First-principles data

crystal  symmetry  system  functional  ΔH_f [eV per atom]  lab value
CuTlSe2  I-42d  -  PET-OMat-S (machine-learned potential)  -0.23  formation enthalpy -97.91 kJ/mol, or -0.2537 eV/atom (298 K, EMF)
orthorhombic Hf4Ir3Rh3  No. 65  (1+1) SL  DFT-PBEsol  -0.75  -